Within GGA-PBEsol, randomly placed Ru atoms on Al sites in RuAl (Pm-3m) (2.8 per 100 lattice sites, or 6% of the Al sites) is found to have a density of 8.29 g/cm3 and a volume dilatation referred to a perfect lattice of as many sites (uncertain by no less than 0.5 percentage points) of 0.4 %.
Within r2SCAN-D4//ωB97X-D3(BJ), gas-phase negative ion formation via e⁻ + RuOCl3 → RuOCl2⁻ + Cl (remark: not checked against measurements) is found to have a thermodynamic threshold energy at 0 K of -0.09 eV.
Within r²SCAN, a vacancy on the In sublattice of zinc blende InP (F-43m) (defect charge of -3) (remark: a lower structure may have been missed; this charge state may not be the stable one) is found to have a phosphorus–vacancy separation for the 4 closest phosphorus atoms of 2.25 Å.
Within r2SCAN+rVV10, Ti-doped polar orthorhombic ZrO2 (Pca2₁) with Ti on 12.5% of cation sites (relaxed lattice parameters and positions (zero stress), one Zr28Ti4O64 SQS, no configurational averaging) is found to have a direction-averaged clamped-strain static permittivity of 31.0, an ε_a at fixed strain (static, long axis) of 23.9, a static dielectric constant along b at fixed strain of 33.2 and a static dielectric tensor component ε_33 at fixed strain, with 3 along the polar axis c of 35.8.
Within r2SCAN ΔSCF on r2SCAN+rVV10 geometries, a surface Ru atom (bonded to O and 9 Ru, and to Cl of the adsorbate; 1.1 Å below the adsorbate-free surface's top heavy atom; one of 3 alike) beside adsorbed atomic Cl on 0.25 ML O(hcp)/Ru(0001)-(2×2) (surface coverage 0.99 nm⁻²) is found to have a Ru 3d5/2 binding energy (referenced to the Fermi level, calibrated to one measured line) of 280.22 eV, a ruthenium 3d5/2 core-electron binding energy shift (ΔCEBE) from the same level in the substrate of 0.22 eV, an initial-state Ru 3d5/2 chemical shift referenced to the substrate signal of 0.27 eV and a core-hole screening contribution to the Ru 3d5/2 BE shift relative to the substrate signal of -0.05 eV.
Within HSE06 on r2SCAN geometries, an H atom (no metal; nearest O at 2.88 and 2.93 Å; H at 0.767 Å) at an O vacancy holding two H (charge +1; as H2; the missing O was bonded to 1 In, 1 Ga and 1 Zn; nearest metals In at 2.1 Å, Zn at 2.4 Å, Zn at 2.9 Å, Ga at 3.0 Å and Ga at 3.2 Å) in amorphous InGaZnO4 (cooled at 3 K/ps) (remark: a learned potential made the glass; it may ionize in a larger cell; this form is never the stable one in HSE06) is found to have a s contribution to the local spin moment in the PAW sphere of -0.007 electrons.
Within scalar-relativistic CCSD(T), the Na–La pair (neutral atoms, isolated) (lowest electronic state found, relative to the separated-atom limit) (remark: not checked against measurements; less sure, as one determinant describes the pair poorly) is found to have an interatomic potential at 2.2 Å of 1.840 eV, an interatomic potential at 2.4 Å of 0.852 eV, an interatomic potential at 2.6 Å of 0.278 eV and an interatomic potential at 2.8 Å of -0.058 eV.
Within HSE06 on r2SCAN+rVV10 geometries, h-BN-like AlN with 41.7% Sc substitution on the cation sublattice, layers constrained to be planar (-3% biaxial strain relative to the wurtzite phase's (0001) plane, one Al28Sc20N48 SQS cell) (remark: this method missed its lab check) is found to have a calculated E_gap (counting any defect levels) of 2.4 eV.
Within PBEsol + Boltzmann transport, nitrogen adsorption system on bcc molybdenum (110) with one adsorbed atom per cell (periodic surface cell of 112 Å²) (remark: the same calculation in r2SCAN missed its lab check) is found to have a 1 − p, with p the Fuchs specularity parameter (0 for specular reflection) of 0.404, a resistivity size-effect coefficient per surface, Δρ × t, thick-film limit, average over current directions of 4.15 μΩ cm nm, a one surface's contribution to (ρ − ρ_0)d in a thick film with current along [001] of 4.68 μΩ cm nm, a one surface's contribution to (ρ − ρ_0)d in a thick film with current along [1-10] of 3.61 μΩ cm nm, a non-specular (diffuse) scattering cross section per defect of 33.3 Å² and an excess ρ·t over the clean surface for a normalized defect density of 1 nm⁻² of 3.41 μΩ cm nm.
TaN/Ru(11-20) interface with hcp Ru and a thin melt-quenched TaN layer (layer coverage 45 nm⁻², mean over 2 configurations, surface supercell area 80 Å²) was studied in r²SCAN (remark: not checked against measurements; a learned potential made the layer), where its share of surface-reflected electrons that conserve k∥ equals 0.60 and its electron band-switching probability on reflection equals 0.49.
Within HSE06, an O vacancy with added F near the interface of HfO2/SiO2 on Si0.75Ge0.25(001) strained to Si (0.1 Å into the amorphous SiO2 from interface 1, the upper (001) face of Si0.75Ge0.25 against SiO2) (remark: one site in one model) is found to have a net spin moment of the cell at charge -1 of 0.00 μB, a nearest-neighbor distance of the F atom, to Si, charge state -1 of 1.68 Å and an IAO charge of the F atom, charge state -1 of -0.60 e.
The band of the rock of NH2 bonded to Si (one mode per cell) at the reacting site before the step N-MoCl4* + NH3 → N-MoCl3(NH2)* + HCl (earlier: MoCl5 binds at N-H and loses Cl as HCl; one surface proton had also moved) on β-Si3N4(0001) with surface densities of 6.0 nm⁻² for NH2 and 6.0 nm⁻² for NH (lateral cell size 1.5 nm²) was studied in GGA-PBEsol (remark: not checked against measurements; less sure, as it couples to atoms that were held), where its out-of-plane IR intensity per cell equals 1.5 km/mol.
gaseous InMe2(dmp)⁺ (doublet, cation of: (3-dimethylaminopropyl)dimethylindium (DADI)) was studied in ωB97X-D3(BJ), where its ZPVE equals 6.533 eV.
Within r²SCAN, an O atom (bonded to 1 In and 2 Ga; 2.71 Å from the defect) at interstitial H (charge -1; as H on metal; nearest metals Zn at 1.8 Å, In at 1.8 Å, Ga at 2.5 Å, Ga at 3.1 Å and In at 3.2 Å) in amorphous mixed oxide of indium, gallium and zinc in the atomic proportions 2:2:1 (remark: not checked against measurements; a learned potential made the glass; usually not the lowest form at this charge; without the cell's charged background, about 0.2 eV higher per unit of positive charge; with the core hole its sign may differ) is found to have an initial-state O 1s core-level binding energy shift relative to the O average in the defect-free film of -0.07 eV and an initial-state ΔBE(O 1s) vs. the same atom without the defect of -0.05 eV.
Within r²SCAN, a Ta dopant on a Zr site in monoclinic ZrO2 (P21/c) (energetically preferred configuration in each charge state) (remark: the supercell may bias an open shell's anisotropy; not checked against measurements) is found to have a strain derivative of the formation energy in charge state 0 under tensile biaxial strain in the (001) plane of 62 meV/% and a dE_f/dε (uniaxial stress ∥ [100], tensile ε > 0, q = 0) of 11 meV/%.
Mn-doped Σ7 (321)[-111] symmetric tilt grain boundary in fcc Rh (substitutional at a Rh site 1.9 Å from the GB plane, one solute per 0.81 nm²) was studied in r²SCAN (remark: this method missed its lab check), where its segregation energy from substitutional solution in bulk rhodium (negative when the solute is bound) equals -0.05 eV.
the gas-phase dissociation MgHEt⁻ → MgEt⁻ + H was studied in ωB97M-V//ωB97X-D3(BJ) (remark: not checked against measurements; the ion is at best metastable), where its fragmentation energy at 0 K equals 2.14 eV.
A lattice vacancy in diamond-cubic Ge (Fd-3m) (N↑ − N↓ equivalent to 1 μB at q = -1 and 2 μB at q = -2, higher-lying local minimum at q = -1) was studied in DD-r2SCAN (remark: the spin is unsure; depends on the cell's size), where its ε(-/2-) − E_v equals 0.34 eV and its E_c − ε(-/2-) equals 0.36 eV.
Within r2SCAN+rVV10, one Ar atom in amorphous SiO2 with one OH group per six Si atoms (Si36O75H6 model) (saddle-point configuration at the bottleneck of a single glass model, ring made of 11 Si and 11 O, centered 1.51 Å from the nearest atom of the undeformed glass, closest gas–glass pair Ar–H at 2.49 Å) (remark: the glass is a bond-switching model) is found to have a QTAIM charge of Ar of 0.00 e, a Δr_max of the host atoms of 2.06 Å, a strain energy stored in the glass of 0.88 eV and a deformation energy E_def remaining after guest removal of 0.03 eV.
Within r2SCAN+rVV10, SiH2I2 adsorbed on a full inhibitor layer of (dimethylamino)trimethylsilane (bound by SiMe3(NMe2) + H* → SiC3H9* + C2H7N; 0.7 per nm²) on methylated a-SiO2 representing SiOCH, with surface densities of 2.8 nm⁻² for Si-CH3 and 1.4 nm⁻² for OH (lateral cell area: 1.45 nm²) (remark: one patch of a glass that a learned potential made; the slab may have a lower form) is found to have a shortest adsorbate–surface I–H distance (I of the adsorbate, H of the surface) of 2.97 Å, a z(Si, precursor) − z(top heavy atom, undisturbed layer) of -2.7 Å and a net molecular charge in the adsorbed state (Bader partitioning) of 0.06 e.
Within PBEsol on HSE06 geometries, a Cu dopant on an In site in c-In2O3 (charge -1, spin 1/2, on the In site with 6 O at a mean 2.19 Å, about C2 symmetry, nucleus: O with 3 In at 2.13 to 2.18 Å and 1 Cu at 2.17 Å, 2.17 Å from the atom with the most spin, mean of 2 alike) is found to have an isotropic ¹⁷O HFCC of -26.3 MHz, an anisotropic ¹⁷O hyperfine coupling constant b (A∥ = a + 2b) of -13.7 MHz, a ¹⁷O NQCC of 0.57 MHz and an integrated spin magnetization in the atom's Voronoi volume of 0.086 electrons.
Within GGA-PBEsol, N at the coincidence interface of Mo(110) with N-terminated WC-type TaN(0001) (1 solute per 1.05 nm², 15:14 surface unit cell match, twist angle 0.4°, TaN strain 1.4% and -0.7%) (remark: the same calculation in r2SCAN missed its lab check; an idealized interface, with no sites tried inside the TaN; the fracture surfaces are metastable) is found to have a change in ideal work of separation per segregant atom, Rice-Wang thermodynamic model, segregant on the TaN fracture surface (negative if embrittling) of 2.63 eV.
BF3 adsorbed on the hydroxylated monoclinic HfO2 (-111) surface (2.3 terminal OH/nm² and 2.3 bridging OH/nm²) (intact molecule, surface coverage 0.76 nm^-2) was studied in r2SCAN+rVV10 (remark: not checked against measurements), where its ΔE_ads (negative means binding) equals -2.09 eV.
An I substitutional in cubic diamond (C) (defect charge of +1) was studied in r2SCAN + T-matrix (remark: not checked against measurements), where its resonant frequency of phonon–defect scattering equals 5.8 THz.
Within r²SCAN, interstitial Na in B4C (Cm) is found to have a nearest-neighbor Na-C distance (charge state +1) of 1.91 Å.
Within r2SCAN+rVV10, free-standing monolayer 1T-PtSe2 (remark: such values missed their lab check) is found to have a valence band edge position relative to vacuum of -5.95 eV.
Within RPBE on r2SCAN+rVV10 geometries, isolated Ag atom on substrate-free 1H-WS2 single layer with a through-thickness S divacancy, one S atom missing from each face at the same lateral site (remark: the same calculation in r2SCAN+rVV10 missed its lab check) is found to have a −ΔE_ads at the most stable site, relative to the free atom of 1.11 eV, a ΔE_TS for atom permeation, referenced to the gas-phase atom of 4.44 eV, a relative energy of the deepest site (zero: adatom on pristine sheet) of -1.08 eV and an energy change from an adatom on the pristine sheet to the transition state for crossing the sheet of 4.47 eV.
Within r2SCAN-D4//ωB97X-D3(BJ), the gas-phase dissociative ionization e⁻ + SiH(CF3) → Si(CF3) + H⁺ + 2 e⁻ (remark: not checked against measurements) is found to have a thermodynamic threshold energy at 0 K of 16.73 eV.
Within RPBE on rescaled rev-vdW-DF2 geometries, a layer of atomic H on the Al-terminated Al3Ta(110) surface (H coverage of 10.0 atoms/nm²) (remark: the same calculation in rev-vdW-DF2 missed its lab check on pure metals) is found to have a mean adsorption energy per H atom (H taken from gaseous ½ H2, negative if exothermic) of -0.01 eV.
Within HSE06 on r2SCAN geometries, amorphous Al2O3 with one added Be atom (mean over the most stable site of each cell) (remark: not checked against measurements; a learned potential made the glass; a charge between them is left out, as it didn't stay on the guest) is found to have an ε(2+/0) − E_v of 4.43 eV.
Within LC-ωPBE-D3(BJ)/SMD//B3LYP-D4, the breaking of the Ge-O bond in a cluster model of GeO2, GeCl(OH)2-OGeH3, on reaction with HCl in the aqueous phase (3 extra explicit H2O, [preassociated etchant] = 1 M, associative mechanism) (remark: this method missed its lab check) is found to have a ΔG‡(25 °C, largest rise from reactants or any earlier minimum) of 37.9 kJ mol⁻¹ and a common logarithm of the transition-state theory (TST) rate per bond per second with 1 molar pre-associated etchant at 25 °C of 6.2.
An O atom (bonded to 1 In and 2 Ga at 1.88 to 2.13 Å) in amorphous mixed oxide of indium, gallium and zinc in the atomic proportions 3:2:1 (quenched sample no. 2, free of defects) was studied in r2SCAN with semicore states (remark: such values missed their lab check; a learned potential made the glass), where its ¹⁷O quadrupole coupling constant (C_Q) equals 3.56 MHz.